| Formula | Symmetry | System | Functional | Remark | Result | lab value |
|---|---|---|---|---|---|---|
| palladium monosilicide (PdSi) | P213, #198 | - | PET-OMAD-S (machine-learned potential) | - | energy of formation -0.49 eV per atom | PdSi (Pnma): formation enthalpy = -57.7 kJ/mol (298 K) |
| Ga3AlO6 | Cm | +1.2% uniaxial strain along [100] | DFT-PBE | - | hole mass (harmonic mean over directions) 3.304 m_e | - |
| CsCl-type PdMg | Pm-3m | - | LDA (VWN) | - | density of states within about 0.2 eV of the Fermi level 0.460 states/eV per atom; mean Fermi velocity 7.906 10⁵ m/s | - |
| ZrWMo2S8 | Pmm2 | - | optB88-vdW | - | volume 19.4 Å³ per atom | - |
| Cu1 Li3 | Pm-3m, #221 | lattice parameters set to Au3Cu values | DFT-PBE | - | computed band gap 0.00 eV | - |
| germanium telluride (GeTe) | - | freestanding sheet, +1% equibiaxial in-plane strain | DFT-r2SCAN | - | energy relative to the unstrained cell 1.124 meV/atom; mean in-plane stress, positive in tension 0.430 N/m | - |
| C3 Ge2 | R3m, #160 | -3% (0001) biaxial strain | rVV10 | - | strain normal to the (0001) plane 0.421 % | - |
| In2 O4 Pb1 | Ama2, #40 | - | MACE-MPA-0 (machine-learned potential) | without LO-TO splitting | top optical phonon 596 cm⁻¹ | - |
| tungsten disulfide (WS2) | - | freestanding sheet | optB88-vdW | - | electron affinity 4.10 eV | - |
| cubic perovskite lead metastannate | - | input symmetry: Pmmm, pressure: 4 GPa | MS2 | - | enthalpy relative to the Pm-3m structure 0.00 meV/atom | - |
| hexagonal-diamond Ge | P63/mmc | - | GFN1-xTB (tight binding) | - | lowest optical phonon at the zone centre (negative if imaginary) 48.75 cm⁻¹ | - |
| B1 Ge1 Li1 O4 | I-4, #82 | - | DFT-PBE | - | mean electron mass 0.60 electron masses | - |